Simulation summary

Task: estimate the DFT-r2SCAN result for CuTa2O6 (space group C2/m).
Answer: mass per unit volume 8.00 g/cm3

Q: What does DFT-r2SCAN give for In4GaSn (space group P4/mmm) (remark: elastically unstable)?
A: The mass per unit volume is 7.10 g/cm3.

Q: What does DFT-r2SCAN give for Ba2Au3Ga4Sb (space group P-4m2)?
A: The mass per unit volume is 8.88 g/cm3.

Task: estimate the DFT-r2SCAN result for BaFeN3 (space group Pmc2_1).
Answer: mass per unit volume 4.45 g/cm3